Simulation summary

compound & space group & functional & calculated energy gap [eV] \\
\hline
BiCu$_2$Cs$_4$P & Amm2 & HSE06 & 1.58 \\
Mn$_2$HgSrBa$_3$O$_9$ & P321 & r2SCAN+U & 2.64 \\
PtCaLiSb & F-43m & HSE06 & 0.00 \\
Sc$_6$SiS$_5$ & C2/m & r²SCAN & 0.00 \\